formula  case  theory  remark  result
clean Mo(110)  Hf atom (bonded to 4 Br, and to 4 Mo of the surface) of intact adsorbed HfBr4, at a coverage of 0.89/nm²  r2SCAN+rVV10  partly dissociated, with a bond stretched by over 18%  length of the shortest hafnium–bromine bond 2.60 Å; longest Hf–Br bond 2.97 Å; shortest adsorbate–surface Hf–Mo distance 2.74 Å; max. Hf-Mo bond length (adsorbate-substrate) 3.08 Å; Δz above the uppermost heavy atom of the adsorbate-free surface 2.2 Å
Ru(0001) with a quarter monolayer of atomic oxygen adsorbed at hcp hollows in a (2×2) arrangement  Hf atom (bonded to 4 Br, and to O and 2 Ru of the surface) of intact adsorbed HfBr4, at a coverage of 0.99/nm²  r2SCAN+rVV10  partly dissociated, with a bond stretched by over 18%; a bond of the surface opens  length of the shortest hafnium–bromine bond 2.49 Å; longest Hf–Br bond 2.93 Å; adsorbate–surface Hf–O bond length 1.92 Å; shortest adsorbate–surface Hf–Ru distance 3.08 Å; max. Hf-Ru bond length (adsorbate-substrate) 3.11 Å; Δz above the uppermost heavy atom of the adsorbate-free surface 1.3 Å
amorphous SiO2 with 4.1 OH per nm²  Hf atom (in Br2Hf; bonded to 2 Br, and to 2 O of the surface) of the adsorbed product of the step O-H* + O-HfBr3* → (O)2HfBr2* + HBr (earlier: HfBr4 binds at O-H and loses Br as HBr), coverage 0.69 per nm²  r2SCAN+rVV10  one small patch, and a learned potential made the glass; the surface is metastable, as it has a lower form; the product may have lower forms  length of the shortest hafnium–bromine bond 2.47 Å; longest Hf–Br bond 2.49 Å; shortest adsorbate–surface Hf–O distance 1.90 Å; max. Hf-O bond length (adsorbate-substrate) 1.92 Å; Δz above the uppermost heavy atom of the adsorbate-free surface 0.3 Å
non-crystalline Al2O3 carrying 7.2 OH per nm² of surface  Hf atom (bonded to 4 Br, and to 3 O of the surface) of intact adsorbed HfBr4, at a coverage of 0.90/nm²  r2SCAN+rVV10  one small patch, and a learned potential made the glass; the surface is metastable, as it has a lower form; a bond of the surface opens  length of the shortest hafnium–bromine bond 2.54 Å; longest Hf–Br bond 2.72 Å; shortest adsorbate–surface Hf–O distance 2.19 Å; max. Hf-O bond length (adsorbate-substrate) 2.38 Å; Δz above the uppermost heavy atom of the adsorbate-free surface 0.3 Å